{"formula": "a-SiO2 surface at a coverage of 4.1 OH/nm²", "case": "band of the symmetric Si-O stretch of O bonded to two Si (mixed with the skeletal bend at Si bonded to C, Cl and two O; the higher in wavenumber of 2 such; 3 modes per cell) at the reacting site after the step O-H* + O-Si(nPr)Cl2* → (O)2Si(nPr)Cl* + HCl (earlier: Si(nPr)Cl3 binds at O-H and loses Cl as HCl), in-plane cell area of 1.5 nm²", "xc": "rev-vdW-DF2", "remark": "not checked against measurements; one small patch, and a learned potential made the glass; the product may have lower forms; less sure, as it couples to atoms that were held", "out-of-plane IR intensity per cell [km/mol]": 7.3}